## NaLa2InTe4 (P2/m)
r2SCAN results
formation energy: -1.45 eV atom⁻¹

## AlV3O6 (R3)
SOGGA results
remark: not the ground state
formation energy: -2.43 eV atom⁻¹

## In3PSb2 (Imm2)
LDA results
formation energy: -0.12 eV atom⁻¹

## Ca2SiTe4 (I-42m)
SevenNet-0 (machine-learned potential) results
formation energy: -0.77 eV atom⁻¹

## SrAuGa3 (I4mm)
SCAN results
formation energy: -0.67 eV atom⁻¹

## Ta3Mo2 (I4/mmm)
mBEEF results
formation energy: -0.18 eV atom⁻¹

## Zr2FeZn3 (R-3m)
MACE-MPA-0 (machine-learned potential) results
formation energy: -0.21 eV atom⁻¹

## Ni3CuPt2 (C2/m)
AM05 results
remark: doubtful: it includes the strain energy of another functional's geometry
formation energy: 0.02 eV atom⁻¹

## CaAuCuGe2 (I-4m2)
PET-OMat-S (machine-learned potential) results
formation energy: -0.40 eV atom⁻¹

## CdGa4Bi4Te (R3m)
r2SCAN results
formation energy: -0.11 eV atom⁻¹

## SrMg5P4 (P-3m1)
r2SCAN+SOC results
formation energy: -0.96 eV atom⁻¹

## Cd5S2Se2Te (R3m)
r2SCAN results
formation energy: -0.62 eV atom⁻¹

## CsScS2 (R-3m)
PBEsol results
formation energy: -1.77 eV atom⁻¹

## ordered ZnSe0.125Te0.875 (P3m1)
r2SCAN+rVV10 results
formation energy: -0.55 eV atom⁻¹

## Ag3TiRh4 (P4/mmm)
BEEF-vdW results
formation energy: -0.01 eV atom⁻¹

## MgAu2ZnGa (P3m1)
r2SCAN results
formation energy: -0.36 eV atom⁻¹

## RbCdP (P-6m2)
WC results
formation energy: -0.33 eV atom⁻¹

## CuAgGeSeTe2 (P21)
PBEsol results
formation energy: -0.06 eV atom⁻¹

## SrAu2SiS3Se (P1)
PBEsol results
formation energy: -0.78 eV atom⁻¹

## MgZnSeTe (R3m)
r2SCAN results
formation energy: -0.99 eV atom⁻¹

## KGaSn (P63/mmc)
WC results
formation energy: -0.24 eV atom⁻¹

## TaCoPtZn (I-4m2)
RPA@r2SCAN results
formation energy: -0.40 eV atom⁻¹

## HfSn2O6 (Cm)
MACE-MPA-0 (machine-learned potential) results
formation energy: -2.38 eV atom⁻¹

## MoIr2Zn (P4/mmm)
PET-OMat-S (machine-learned potential) results
formation energy: -0.30 eV atom⁻¹